Q: What does revPBE0 give for Zn<sub>3</sub>Al<sub>2</sub>S<sub>5</sub>Se (space group R3) (+3% equibiaxial strain in (0001))?
A: The absorption edge at α = 10 μm⁻¹ is 4.926 eV, the spectral reflectance at 589 nm is 14.21 %, the real refractive index (589 nm) is 2.210, the imaginary refractive index (589 nm) is 0.000, the real refractive index (193 nm) is 3.288 and the imaginary refractive index (193 nm) is 0.953.

Q: What does PBEsol give for Ag<sub>4</sub>SiCS<sub>6</sub> (space group Pm)?
A: The absorption edge at α = 10 μm⁻¹ is 1.704 eV, the spectral reflectance at 589 nm is 31.22 %, the real refractive index (589 nm) is 3.390, the imaginary refractive index (589 nm) is 0.665, the real refractive index (193 nm) is 1.839 and the imaginary refractive index (193 nm) is 1.502.

Task: estimate the PBEsol result for the barium gallium oxide Ba<sub>2</sub>Ga<sub>2</sub>O<sub>5</sub> (space group Imma).
Answer: absorption edge at α = 10 μm⁻¹ 3.639 eV, spectral reflectance at 589 nm 15.80 %, real refractive index (589 nm) 2.294, imaginary refractive index (589 nm) 0.217, real refractive index (193 nm) 2.321 and imaginary refractive index (193 nm) 0.856

Task: estimate the r²SCAN result for the calcium copper hafnium sulfide CaCu<sub>2</sub>HfS<sub>4</sub> (space group I222) (P = 3 GPa).
Answer: absorption edge at α = 10 μm⁻¹ 1.974 eV, spectral reflectance at 589 nm 32.77 %, real refractive index (589 nm) 3.533, imaginary refractive index (589 nm) 0.686, real refractive index (193 nm) 1.935 and imaginary refractive index (193 nm) 1.945

Q: What does rev-vdW-DF2 give for boron monosulfide (space group P-3m1)?
A: The absorption edge at α = 10 μm⁻¹ is 3.728 eV, the spectral reflectance at 589 nm is 21.92 %, the real refractive index (589 nm) is 2.761, the imaginary refractive index (589 nm) is 0.000, the real refractive index (193 nm) is 3.357 and the imaginary refractive index (193 nm) is 2.479.

Task: estimate the GAM result for the magnesium lead phosphide MgPbP<sub>2</sub> (space group I-42d) (uniaxial strain ε = +2.4% along [001]).
Answer: absorption edge at α = 10 μm⁻¹ 1.390 eV, spectral reflectance at 589 nm 34.99 %, real refractive index (589 nm) 3.182, imaginary refractive index (589 nm) 1.446, real refractive index (193 nm) 1.567 and imaginary refractive index (193 nm) 2.183

Q: What does r²SCAN give for the strontium tungsten selenide Sr<sub>3</sub>WSe<sub>6</sub> (space group C2/m)?
A: The absorption edge at α = 10 μm⁻¹ is 0.641 eV, the spectral reflectance at 589 nm is 22.26 %, the real refractive index (589 nm) is 1.687, the imaginary refractive index (589 nm) is 1.208, the real refractive index (193 nm) is 1.693 and the imaginary refractive index (193 nm) is 1.877.

Q: What does HSE06 give for Rb<sub>2</sub>SnH<sub>5</sub>F (space group I4mm) (uniaxial strain ε = +0.75% along [100])?
A: The absorption edge at α = 10 μm⁻¹ is 5.561 eV, the spectral reflectance at 589 nm is 6.127 %, the real refractive index (589 nm) is 1.658, the imaginary refractive index (589 nm) is 0.000, the real refractive index (193 nm) is 2.119 and the imaginary refractive index (193 nm) is 0.426.

Task: estimate the r²SCAN result for Ba<sub>2</sub>LaAcO<sub>4</sub>Br<sub>2</sub> (space group Amm2).
Answer: absorption edge at α = 10 μm⁻¹ 5.182 eV, spectral reflectance at 589 nm 11.23 %, real refractive index (589 nm) 2.008, imaginary refractive index (589 nm) 0.000, real refractive index (193 nm) 2.563 and imaginary refractive index (193 nm) 0.910

Task: estimate the PBEsol result for the magnesium chromium gallium oxide MgCrGaO<sub>4</sub> (space group Imma) (remark: not the ground state).
Answer: absorption edge at α = 10 μm⁻¹ 4.210 eV, spectral reflectance at 589 nm 15.50 %, real refractive index (589 nm) 2.287, imaginary refractive index (589 nm) 0.149, real refractive index (193 nm) 1.988 and imaginary refractive index (193 nm) 1.309

Q: What does HSEsol give for Ruddlesden-Popper Ba<sub>2</sub>ZrO<sub>4</sub> (uniaxial [001] strain of +3%, laterally clamped)?
A: The absorption edge at α = 10 μm⁻¹ is 5.496 eV, the spectral reflectance at 589 nm is 11.18 %, the real refractive index (589 nm) is 2.005, the imaginary refractive index (589 nm) is 0.000, the real refractive index (193 nm) is 2.685 and the imaginary refractive index (193 nm) is 0.861.

Task: estimate the DD-RSH-CAM result for CsICl6 (space group R-3) (-1.5% biaxial strain in the (0001) plane).
Answer: absorption edge at α = 10 μm⁻¹ 4.480 eV, spectral reflectance at 589 nm 12.41 %, real refractive index (589 nm) 2.088, imaginary refractive index (589 nm) 0.000, real refractive index (193 nm) 2.895 and imaginary refractive index (193 nm) 0.881